Task: estimate the r²SCAN with HSE06 band edges result for Co substituting for Sr in triclinic SrSi7P10 in P1, #1.
Answer: zero phonon line (hole capture at charge -1) 0.91 eV, relaxation energy (hole capture at charge -1) 0.22 eV, mean phonon energy (hole capture at charge -1) 36 meV, lower bound on the Huang Rhys factor (hole capture at charge -1) 6.3, classical barrier to nonradiative capture (hole capture at charge -1) 0.53 eV and emission peak if radiative (hole capture at charge -1) 0.69 eV